DFT results

PBEsol ΔSCF on r2SCAN+rVV10 geometries gives a C atom (in C2H5; bonded to 3 H and C) of the adsorbed product of the step Ge-H* + ZnEt2 → Ge-Et* + ZnHEt on Ge(100)-(2×1), with one H on each dimer atom (coverage 0.78 per nm²) (remark: the product may have lower forms) a C 1s core ionization energy (relative to the vacuum level of the surface with no adsorbate, calibrated using one experimental peak) of 289.28 eV.

LAK on r2SCAN geometries gives an O atom (bonded to 2 In and 1 Zn; 2.94 Å from the defect) at an O vacancy with one H 2.4 Å away (charge -1; as H on metal; the missing O was bonded to 2 Ga and 1 Zn; the metals nearest to the vacant site are Zn at 1.4 Å, Ga at 1.4 Å, Ga at 2.0 Å, Zn at 3.4 Å and Zn at 3.7 Å) in amorphous InGaZnO₄ quenched at 3 K/ps (remark: such values missed their lab check; a learned potential made the glass; it may ionize in a larger cell; metals trap two of the electrons, and in HSE06 such forms are almost never as stable as charge +1) a ¹⁷O NMR quadrupolar coupling parameter C_Q of 5.59 MHz.

r²SCAN predicts that an O atom (bonded to 2 Ga and 1 Zn; to 3 Ga and 1 Zn without the defect; 3.45 Å from the defect) at interstitial H (charge -1; as a hydroxyl; nearest metals Ga at 2.5 Å, Ga at 2.5 Å, Ga at 2.7 Å, Ga at 2.9 Å and Zn at 2.9 Å) in amorphous In-Ga-Zn-O (In:Ga:Zn = 1:4:1) (remark: not checked against measurements; a learned potential made the glass; metals trap two of the electrons, and in HSE06 such forms are almost never as stable as charge +1; includes a lasting rearrangement of the glass; without the cell's charged background, about 0.2 eV higher per unit of positive charge; with the core hole its sign may differ) has an initial-state O 1s core-level shift (CLS) from the mean O binding energy in the defect-free film of 0.03 eV and an O 1s binding energy shift in the initial-state approximation, relative to the same atom without the defect of 0.12 eV.

rev-vdW-DF2 gives the step (CH₃)₂NNH₂* → N(CH₃)₂* + NH₂* on the (0001) surface of ruthenium precovered with 1.9 (Cp) per nm² (simulation cell of 1.59 nm² in the surface plane) a breaking N–N bond length in the transition state of 1.86 angstrom, an imaginary frequency of the transition state (magnitude, rigid slab) of 397 cm⁻¹, a Bader charge on the adsorbate in the transition state (net) of -0.13 e and a ZPE correction to the forward barrier of -0.09 eV.

rev-vdW-DF2//r2SCAN+rVV10 predicts that fluorinated anatase TiO2(101), with 5.2 terminal F and 5.2 bridging F per nm², after adsorbing 6.9 HF per nm² (1.16 nm² cell) (remark: a rebuilt layer, which a real surface needn't reach) has a surface-modification-induced change in vacuum level relative to the electrostatic potential at the slab center of -0.30 eV.

rev-vdW-DF2 with spin-orbit coupling predicts that single-layer GaSe stacked on polar single-layer Al₂Se₃ with the α-In₂Se₃ structure (1×1 top layer, 1×1 polar bottom layer strained to fit, its intrinsic dipole pointing to GaSe above its fourfold side) (remark: not checked against measurements) has a Γ-point valence band edge referenced to the upper vacuum level of -4.972 eV, a VBM weight on layer 1 from the bottom of 100 %, a VBM weight on layer 2 from the bottom of 0.00 %, a vacuum-aligned CBM at the Gamma point (top-side vacuum reference) of -4.115 eV, a contribution of layer 1 from the bottom to the conduction band minimum of 10 % and a contribution of layer 2 from the bottom to the conduction band minimum of 90 %.

r²SCAN predicts that an unsupported 1.88-nm-thick nanosheet with (112) faces, made of Al₃Hf [I4/mmm, no. 139] (D0₂₂ (tI8) phase, 8-atomic-layer film, temperature 300 K, current flowing along [11-1]) (remark: not checked against measurements) has a ballistic conductance per unit width for a Fermi level shift of -0.2 eV of 9.00 G₀/nm, a ballistic conductance per unit width for a Fermi level shift of -0.1 eV of 8.04 G₀/nm, a ballistic conductance per unit width for a Fermi level shift of +0.1 eV of 8.50 G₀/nm and a ballistic conductance per unit width for a Fermi level shift of +0.2 eV of 7.86 G₀/nm.

HSE gives Au on As's site in monoclinic As2Se3 [P21/c] (on the 4e site with 3 Se neighbours at a mean 2.43 Å) a closest gold–selenium distance, charge state +2 of 2.45 angstrom, a displacement of Au from the lattice site in charge state +2 of 1.64 angstrom, a closest gold–selenium distance, charge state 0 of 2.41 angstrom, a displacement of Au from the lattice site in charge state 0 of 1.02 angstrom, a closest gold–selenium distance, charge state -1 of 2.43 angstrom and a displacement of Au from the lattice site in charge state -1 of 1.02 angstrom.

PBEsol (partly with r2SCAN force constants) + T-matrix gives an Al_{Hf} center in m-hafnium oxide (q = +1) (remark: not checked against measurements; the defect's scattering is probably a little low; a charged defect's resonance can depend on the cell's size; the host's anharmonic force constants fit less well than usual; rough, as a distortion around the defect is nearly unstable) a frequency of the lowest phonon-scattering resonance, sharp or broad, determined from scattering phase shifts of 1.9 THz.

r²SCAN gives Cr migration by the interstitial mechanism in Ta4N3 [I4/mmm] (vacancy-ordered rock-salt structure) a Q_B(Cr, TS) from Bader charge analysis of 0.26 e, a Cr magnetic moment at the saddle point of 0 μB, a V_rel (saddle point) of 19.8 Å³, a closest Cr-N contact in the saddle-point configuration of 1.82 angstrom and a closest Cr-Ta contact in the saddle-point configuration of 2.07 angstrom.

HSE06 on r2SCAN geometries predicts that a Ga atom (bonded to 4 O; 3.10 Å from the defect) at interstitial H (charge +1; as a hydroxyl; nearest metals Ga at 2.5 Å, In at 2.6 Å, Ga at 2.6 Å, In at 2.7 Å and In at 2.9 Å) in indium gallium oxide (amorphous, 1 In per 2 Ga) (remark: such values missed their lab check; a learned potential made the glass) has a nuclear quadrupole coupling constant C_Q of ⁷¹Ga of -22.9 MHz.

HISS gives C on Si's site next to Hf on Si's site in beta-Si3N4 [P63/m] (net spin 0 μB at charge -2 and 1 μB at charge -3) (remark: it has rearranged away from the named sites; such values missed their lab check) an E_em^vert (e⁻ capture, initial q = -2) of 0.49 eV, a vertical optical transition energy for electron ionization at q = -3 of 2.41 eV, a photon energy of vertical emission on hole capture at charge -3, if radiative of 4.21 eV and a vertical optical ionization energy, hole to the valence band, initial charge state -2 of 6.14 eV.

HISS gives C on O's site with added H near the interface of amorphous HfO2 on amorphous InGaZnO4 (1.0 Å into the amorphous InGaZnO4 from interface 2) (remark: one site in one model; includes a wider rearrangement of the stack; the passivant doesn't stay bonded at the defect; an unsure charge correction; not checked against measurements) a reaction energy of passivation with H₂ as the atomic reservoir, E_F at midgap of amorphous InGaZnO₄ (negative if exothermic) of -1.30 eV.

r2SCAN+rVV10 gives wurtzite-structure Al₀.₇₅Sc₀.₂₅N containing 4.17 at.% zinc and 4.17 at.% silicon relative to total cations (zero stress, one Al₃₂Sc₁₂Si₂Zn₂N₄₈ SQS supercell, coherent switching path through the planar layered-hexagonal structure) a transition-state cell volume normalised by the number of cation sites of 21.34 Å³, a c/a ratio at the saddle point of 1.285 and a computed bandgap (at the transition state) of 2.4 eV.

RPBE on r2SCAN+rVV10 geometries gives a polar o-phase (Pca21) Hf₀.₅Zr₀.₅O₂ (111) layer between two grounded Pt (111) contacts (6 cation planes thick, ordered alloy, fcc Pt strained to fit the film, abrupt single-domain model, polarization counted from cubic fluorite, with 1/2 H added for each outermost cation at its top interface, polarized away from the top interface) (remark: not checked against measurements; an electrode reconstructed in the reference capacitor; includes any change in the interface's reconstruction) an energy change from the stoichiometric interface, relative to H₂ at 0 K, uncorrected of 0.05 eV per H added.

r²SCAN predicts that an additional iridium atom in the amorphous InGaZnO₄ matrix (total cell charge +3, mean over cells of the lowest-energy site) (remark: a learned potential made the glass; charge or spin leaves the guest in some cells) has an electrons lost by Ir according to Bader charge analysis of 1.51 e and a N↑ − N↓ of 0.7 μB.

harmonic transition-state theory on rev-vdW-DF2 gives CCHCC(O)CH₂CH₂CC* → CH₂C(O)CCHC* + CH₂CC* on Ir(100) (remark: this method missed its lab check on barriers) a log₁₀ of the forward rate constant k_f (s⁻¹) at 200 °C of -0.3, a log₁₀ of the forward rate constant k_f (s⁻¹) at 300 °C of 2.2, a log₁₀ of the forward rate constant k_f (s⁻¹) at 400 °C of 4.1 and a log10 of the reverse reaction rate per site in s⁻¹ at unit coverages and 300 °C of 0.1.

r2SCAN+rVV10 gives a gain peak (mostly the antisymmetric deformation of CH3 bonded to Hf) in the infrared difference spectrum (after less before, reacting groups only, field normal to the surface, 20 cm-1 line width) of the step O-H* + Hf(MeCp)2Me(OMe) → O-Hf(MeCp)2Me* + MeOH on α-cristobalite SiO₂(101) surface with 4.9 single silanol groups per nm² (lateral cell size 1.6 nm²) (remark: such values missed their lab check in r2SCAN+rVV10; the product may have lower forms) a harmonic wavenumber of 1443 cm⁻¹.

r2SCAN+rVV10 gives the etch step (*Ge)2SiCl2 + Cl(g) → (*Ge)SiCl3 + *Ge• (Cl• breaking the Si-Ge back bond, from the Si side; once the site has reacted with 1 Cl2) on Cl-terminated Si₀.₅Ge₀.₅(100)-(2×1) surface with one Cl per dimer atom (four-coordinate silicon site, initial bond distances 2.03 and 2.09 Å to chlorine, 2.37 and 2.43 Å to germanium, 1.22 nm² cell) (remark: includes the strain of a crowded layer; one random arrangement of the alloy; without the halogen atom's spin-orbit coupling) a zero-point energy change upon adsorption prior to reaction of 0 eV.

HSE06 on r2SCAN+rVV10 geometries predicts that charge-compensated Eu-doped tetragonal HfO₂ (P42/nmc) with Eu on 18.8% of cation sites and vacancies on 4.69% of O sites (no applied stress, one SQS realization with cell contents Hf₂₆Eu₆O₆₁) (remark: not checked against measurements; the polar phase is strongly distorted; a more distorted form of the stress-free polar phase is lower; the tetragonal cell is distorted, and is tetragonal only on average; nearer to cubic than to tetragonal; 4f levels left out) has a ΔE_HOMO relative to the polar Pca2_1 phase, aligned at the anions of 0.05 eV and a CBM relative to the polar Pca21 phase's CBM, anion-aligned of 0.20 eV.

PBEsol on HSE06 geometries predicts that a nearest-neighbor Zr_{Al}–S_{N} pair in 2H-aluminum nitride (charge +1, spin 1/2, about Cs symmetry, nucleus: Zr with 4 N at 2.04 to 2.42 Å and 1 S at 2.44 Å, part of the defect and with the most spin) (remark: not checked against measurements) has a C_Q(⁹¹Zr) of -25.2 MHz.

r2SCAN+rVV10 predicts that the reaction Si-O + CH3OH → Si-OCH3 + H-O of one molecule with one Si-O bond in glassy Si₂N₂O (for one representative 1.61 Å Si–O bond, attacked Si coordinated by 3 O and 1 N, leaving O by 2 Si, Si–O–Si angle 114°) (remark: this method missed its lab check on reaction energies; a learned potential made the glass; the attacked bond doesn't fully break) has a reaction energy ΔE referenced to the isolated molecule and the bare glass, negative if favorable of 2.12 eV.

GGA-PBEsol gives polar orthorhombic (Pca21) HfO2 with N on 3.12% of the anion sites and compensating vacancies on 1.56% of the O sites (clamped to the polar phase's (111) plane at -2% biaxial strain, in its own lowest orientation, Hf32O61N2 cell) (remark: not checked against measurements) an energy relative to the polar orthorhombic Pca2_1 film of -0.1 meV per formula unit.

r²SCAN predicts that interstitial B in BN [F-43m] (charge +1, D2d symmetry) has a ⟨d(B–N)⟩ over 2 N neighbors of the defect B of 1.424 angstrom and a net μ_spin of 0 μB.

LAK on r2SCAN geometries predicts that a Ga atom (bonded to 5 O at 1.89 to 2.13 Å) in amorphous In-Ga-Zn-O (In:Ga:Zn = 2:3:1) (quenched sample no. 4, free of defects) (remark: such values missed their lab check; a learned potential made the glass) has a nuclear quadrupole coupling constant C_Q of ⁷¹Ga of -11.2 MHz.

r²SCAN gives a nearest-neighbor Fᵢ–Si_{C} pair in 4H-silicon carbide [P6₃mc, no. 186] (C(k) site, total magnetization 0 μ_B (q = +3) and 1 μ_B (q = +2)) (remark: one charge is never the lowest (negative U); the carrier changes its orbital on the way; from an extrapolated curve; such barriers missed their lab check, and real ones can be far lower) an electron capture barrier E_b (classical, CCD, initial charge state q = +3) of 0.22 eV, a Marcus barrier height for electron trapping at the defect with charge +3 of 0.09 eV and an activation barrier for capture of a hole at charge +2, Marcus model of 0.11 eV.

B2GP-PLYP-D3(BJ)//ωB97X-D3(BJ) gives the gas-phase dissociation P(NH2)(OtBu)2 → P(NH2)(OtBu) + OtBu (remark: not checked against measurements) a bond dissociation energy at 0 K of 3.87 eV.

ωB97M-V//ωB97X-D3(BJ) gives the gas-phase dissociation Si(NMe2)3⁺ → Si(NMe2)2 + NMe2⁺ (rearranged) (remark: not checked against measurements) an energy of dissociation at 0 K of 2.86 eV.

PBEsol ΔSCF on HSE06 geometries predicts that an O atom (bonded to 1 H at 1.00 Å, 1 Ga at 1.81 Å and 1 In at 2.16 Å; bonded to the added H; 3.6 Å into the amorphous InGa3Zn2O8 from the interface) at N on O's site with added H (charge 0; 4.9 Å into the amorphous InGa3Zn2O8 from the interface) in a stack of amorphous HfO₂/amorphous InGa₃Zn₂O₈ heterostructure (remark: atoms' shifts narrowly missed their lab check; one small model of the interface; includes a wider rearrangement of the stack) has a XPS binding-energy shift of O 1s from the same atom's defect-free value of 0.80 eV, an initial-state component of the O 1s CLS vs. the same atom in the defect-free cell of 0.12 eV and a final-state term of ΔE_B(O 1s) relative to the same atom in the defect-free model of 0.68 eV.

harmonic transition-state theory on optB88-vdW//rev-vdW-DF2 gives the reaction Cu(hfac)(cod)* → Cu(cod)* + hfac* on Al-terminated θ-CuAl2(001) precovered with 3.8 C2H5 per nm² (1.83 nm² cell, cod: 1,5-cyclooctadiene, hfac: hexafluoroacetylacetonate) (remark: the same calculation in rev-vdW-DF2 missed its lab check on clean surfaces' barriers; the layer rearranges into a higher form than its reference, and a lower one may exist; an adsorbed state may be short-lived; it may split as it lands; may be too fast, as any rise to the separated fragments isn't counted) a log₁₀ of the forward rate constant k_f (s⁻¹) at 200 °C of 11.3, a log₁₀ of the forward rate constant k_f (s⁻¹) at 300 °C of 11.6 and a log₁₀ of the forward rate constant k_f (s⁻¹) at 400 °C of 11.8.

HSE gives an O vacancy with added NH near the interface of amorphous HfO₂ on amorphous SiO₂ (distance from interface 1 into the amorphous SiO₂: 5.5 Å) (remark: one site in one model) a total spin magnetic moment (q = 0) of 0.00 μB.

r2SCAN ΔSCF gives a Zn atom (neighbours O at 1.98, 2.01 and 2.13 Å; H at 1.66 Å; nearest metal In at 2.72 Å; 1.66 Å from the defect) at an O vacancy with one H 2.5 Å away (charge -1; as H on metal; the missing O was bonded to 1 In and 3 Zn; the metals nearest to the vacant site are In at 1.6 Å, Zn at 1.8 Å, Zn at 1.8 Å, Zn at 2.1 Å and In at 3.4 Å) in amorphous In-Zn oxide (In:Zn = 1:2) (remark: not checked against measurements; a learned potential made the glass; it may ionize in a larger cell; metals trap two of the electrons, and in HSE06 such forms are almost never as stable as charge +1; without the cell's charged background, about 0.2 eV higher per unit of positive charge) a core-electron binding energy shift ΔCEBE of Zn 2p from the Zn mean in the defect-free film of -0.01 eV.